{"formula": "WF6 adsorbate on a clean InAs(110) substrate", "case": "molecular adsorption, coverage 0.64 nm⁻²", "xc": "r²SCAN+rVV10", "shortest bond from adsorbate W to surface As [Å]": 2.82, "largest change in W-F bond length on adsorption [Å]": 0.094}